Computed values

WC (space group P-6m2), freestanding 1.75-nm-thick (11-20)-oriented thin film, thickness of 12 atomic planes by RPBE on rescaled r2SCAN geometries (remark: functionals differ widely on its moments; another spin state competes) → largest atomic moment, m_max 0.00 μB
Fe (space group Im-3m), cleavage along a (110) plane doped with Pd at Fe sites, palladium sheet concentration 4.55/nm², equivalent to 1 in every 4 primitive planar cells, neutral supercell, split at an interlayer distance of 1.97 Å by PBEsol → largest local moment μ_max for a cleavage gap opened by 0.25 Å without relaxation 2.64 μB, largest local moment μ_max for a cleavage gap opened by 0.45 Å without relaxation 2.70 μB, largest local moment μ_max for a cleavage gap opened by 0.55 Å without relaxation 2.71 μB, largest local moment μ_max for a cleavage gap opened by 0.65 Å without relaxation 2.72 μB, largest local moment μ_max for a cleavage gap opened by 0.9 Å without relaxation 2.74 μB, largest local moment μ_max for a cleavage gap opened by 1.4 Å without relaxation 2.76 μB
ZrN (space group Fm-3m), freestanding 1.19-nm-thick (111)-oriented thin film, atomic layers: 9, termination: Zr on both faces by r2SCAN (remark: magnetic here, unlike the bulk, perhaps spuriously) → largest atomic moment, m_max 0.37 μB, minimum local magnetic moment (negative if antiparallel to the largest) -0.06 μB, net magnetic moment per 9-atom cell (sum of atomic moments) 0.74 μB
Co (space group Fm-3m), free-standing 0.59 nm diameter [100] nanowire, 9 atoms per repeat by PBEsol (remark: a lower magnetic state may have been missed) → largest atomic moment, m_max 1.90 μB, minimum local magnetic moment (negative if antiparallel to the largest) 1.51 μB, net magnetic moment per 9-atom cell (sum of atomic moments) 16.23 μB